First-principles data

Zr5BSn3 in P63/mcm, neutral Zr vacancy (17-fold site), vs. pure elements, 36 atoms/cell by r²SCAN → defect formation enthalpy ΔHf 4.58 eV
Ti2CoS4 in C2/m, (001) face, 5.1 Å thick film by HISS (remark: doubtful: it includes the strain energy of another functional's geometry) → surface energy σ 1.53 J/m2